PdAg₃ (space group Pm-3m, cubic) was studied in PBEsol, where its λ equals 0.095 and its mean free path l_e of conduction electrons at 300 K equals 51.59 nm.